Within DFT (r2SCAN), monoclinic Nb₂Ti₂CN₃ (Pm) is found to have a V/N of 10.5 Å³ per atom.
hexagonal TaTiCN (P6̄m2) was studied in TPSS, where its E_form equals -0.82 eV atom⁻¹.
Within OFR2, rhombohedral Zr₂PdN (R3m) is found to have a DOS near EF (about ±0.2 eV) of 0.699 states/eV per atom and an avg. Fermi velocity vF of 2.778 10⁵ m/s.
trigonal SrCd₂F₆ (P3̄1m) was studied in optB88-vdW, where its E_form equals -2.90 eV atom⁻¹.
Within SCAN, rhombohedral Nb₂AlC (R3m) is found to have a DOS near EF (about ±0.2 eV) of 0.364 states/eV per atom and an avg. Fermi velocity vF of 5.237 10⁵ m/s.
cubic Mg₃ZnSe₄ (P4̄3m) was studied in DD-RSH-CAM, where its computed minimum direct energy gap equals 3.937 eV.
Within HISS, trigonal In₆PAs₄Sb (P3m1) is found to have a computed minimum direct energy gap of 0.364 eV and a directional harmonic mean hole mass ⟨1/mh*⟩⁻¹ of 0.161 mₑ.
monoclinic K₃PbSe₃ (C2/m) was studied in PBEsol+D3(BJ), where its computed bandgap equals 0.73 eV.
cubic Mg₂GeSe₄ (Fd3̄m) (under 4.5 GPa) was studied in PET-MAD-S 1.6 (machine-learned potential) (remark: without LO-TO splitting), where its maximum zone-center phonon frequency (no LO-TO splitting) equals 351 cm⁻¹.
Within optB86b-vdW, monoclinic B₅P₂AsSb₂ (C2) is found to have a V/N of 14.5 Å³ per atom.
LiBaSrO6I (R3) was studied in DFT (r2SCAN) (remark: doubtful), where its εs equals 19.3.
monoclinic InGaAl₂P₄ (Cm) (-4.5% biaxial strain parallel to (001), zero out-of-plane strain) was studied in DFT (r2SCAN), where its lowest zone-centre optic mode frequency (negative when imaginary) equals 56.16 cm⁻¹, its ε∞ (isotropic average) equals 8.201 and its long-wavelength index of refraction (isotropic average) equals 2.864.
tetragonal VCr₇ (I4/mmm) was studied in PET-OMat-S (machine-learned potential), where its bulk modulus K equals 216 GPa.
monoclinic ZnC₂N₂S₂ (C2/m) was studied in r²SCAN+rVV10, where its V/N equals 16.8 Å³ per atom.
Within LDA+SOC, monoclinic La₂AgAuIn₂Ga₄ (C2) is found to have a DOS near EF (about ±0.2 eV) of 0.321 states/eV per atom.
SrRh2As2 (I4/mmm) was studied in DFT (r2SCAN), where its V/N equals 19.9 Å³ per atom.
orthorhombic Zr₂RuSi₂ (Immm) was studied in DFT-PBEsol (remark: without LO-TO splitting), where its maximum zone-center phonon frequency (no LO-TO splitting) equals 445 cm⁻¹.
tetragonal Ga₂At₃ (I4₁/amd) (under biaxial strain of +0.75% in the (110) plane) was studied in SCAN+rVV10, where its V/N equals 36.1 Å³ per atom.
Within evGW0@r²SCAN, Cd4SSe3 (Pm) (+0.8% biaxial strain in the (001) plane) is found to have a computed bandgap of 1.45 eV.
Within DFT (r2SCAN), cubic Cu₃SbS₄ (P4̄3m) is found to have a DOS near EF (about ±0.2 eV) of 0.225 states/eV per atom.
Within DFT (LDA), monoclinic Pb₂Ti₃O₈ (C2/m) is found to have an E_form of -2.76 eV atom⁻¹.
Within r²SCAN+SOC, cubic W₃Mn (Fm3̄m) is found to have a net spin moment of 0.46 μB/atom.
tetragonal CaRhAlSi₂ (I4̄m2) was studied in MACE-MPA-0 (machine-learned potential) (remark: without LO-TO splitting), where its maximum zone-center phonon frequency (no LO-TO splitting) equals 394 cm⁻¹.
Within DFT-PBEsol, TaAl2 (Cmmm) is found to have a V/N of 15.8 Å³ per atom.